Computed values

Compound & Space group & Method & Result \\
\hline
BaZnTeO$_{5}$ & #15 & r2SCAN & average net Bader charge per Ba atom 1.64 e; average net Bader charge per Zn atom 1.35 e; average net Bader charge per Te atom 3.46 e; average net Bader charge per O atom -1.29 e \\
monoclinic Sm$_{2}$Mo$_{3}$O$_{12}$ & - & r2SCAN & single-crystal elastic constant C44 20.3 GPa; single-crystal elastic constant C55 29.0 GPa; single-crystal elastic constant C66 39.7 GPa; single-crystal elastic constant C15 -0.5 GPa; single-crystal elastic constant C25 3.2 GPa; single-crystal elastic constant C35 -5.0 GPa \\